formula  space group  system  functional  remark  formation energy per atom [eV atom⁻¹]
ScGaSnO₅  P2/m, monoclinic  -  SevenNet-l3i5 (machine-learned potential)  -  -2.3
MgCu₃O₄  P3m1, trigonal  -  DFT-PBEsol  -  -1.0
Pb₄C₃Ge  P4̄3m, cubic  -  SevenNet-0 (machine-learned potential)  -  1.4
Ni₃Co₄  I4/mmm, tetragonal  -  DFT-PBEsol  -  0.0
Cs₂CdSeSO₆  R3̄m, rhombohedral  R3̄m site ordering, fraction of unlike pairs = 0%  DFT-PBEsol  -  -1.5
SnSeO₅  Pnma, orthorhombic  -  DFT-PBE  -  -0.8
Ta2VC3  P-6  -  DFT-PBEsol  -  0.0
CdZnSe2  P-4m2  -  LAK  doubtful: it includes the strain energy of another functional's geometry  -0.8